Formula	Symmetry	Functional	Volume per atom [A^3/atom]
hexagonal CaPt₅	P6/mmm	DFT-PBEsol	17.8